DFT results

We ran PBEsol on Cu2GeS2Te [Imm2, #44] and found that its calculated energy gap between occupied and unoccupied states is 0.080 eV.

When ordered Cd0.75Hg0.25Se0.5Te0.5 [Amm2, #38] is calculated with AM05, the calculated energy gap between occupied and unoccupied states is 0.000 eV.

When a neutral hydrogen interstitial defect in CaF2 [P-62m, #189] (supercell of 27 atoms) is calculated with WC, the calculated energy gap between occupied and unoccupied states is 2.085 eV.

We ran optB88-vdW on HfSn2Se6 [R-3, #148] and found that its calculated energy gap between occupied and unoccupied states is 0.128 eV.

We ran r²SCAN on neutral antisite antimony on the indium sublattice (site 5 of 6) in In6GaSb7 [P1, #1] (supercell of 28 atoms) and found that its calculated energy gap between occupied and unoccupied states is 0.000 eV.

When a neutral nitrogen vacancy (site 4 of 5) in Ga4Al2N5P [Cm, #8] (supercell of 36 atoms) is calculated with PBEsol, the calculated energy gap between occupied and unoccupied states is 0.000 eV.

When a substitutional antimony impurity at the tin site in ordered Si0.5Ge0.375Sn0.125 [C2, #5] (substitution level 1/6) is calculated with GFN1-xTB (tight binding), the calculated energy gap between occupied and unoccupied states is 0.000 eV.

When Sn2Ge9Si [Cm] is calculated with r2SCAN+rVV10, the calculated energy gap between occupied and unoccupied states is 0.000 eV.

When a neutral chromium vacancy (site 3 of 3) in TlCr5S8 [C2/m, #12] (supercell of 28 atoms) is calculated with HSE06 (remark: not the ground state; doubtful: the k-points may have missed a band edge, or a crossing of bands), the calculated energy gap between occupied and unoccupied states is 0.190 eV.

When neutral antisite germanium on the zinc sublattice (4-fold site) in ordered ZnGe0.5Si0.5N2 [Pm, #6] (supercell of 32 atoms) is calculated with CAM-B3LYP, the calculated energy gap between occupied and unoccupied states is 3.877 eV.

When Rh substituting for Si (site 2 of 2) in 4H-SiC [P63mc] (1 in 16) is calculated with r²SCAN, the calculated energy gap between occupied and unoccupied states is 0.000 eV.

We ran PBEsol on neutral antisite copper on the gallium sublattice in CuGa4AlTe8 [P-42m, #111] (supercell of 28 atoms) and found that its calculated energy gap between occupied and unoccupied states is 0.000 eV.